Calculated properties

tetragonal Ti$_2$NiPtAl$_{10}$ intermetallic in I4/mmm by LDA => mean density of states in a window of roughly ±0.4 eV centred on E$_F$ 0.508 states/eV per atom
orthorhombic TaNbNi intermetallic in Fmmm by r²SCAN => mean density of states in a window of roughly ±0.4 eV centred on E$_F$ 0.913 states/eV per atom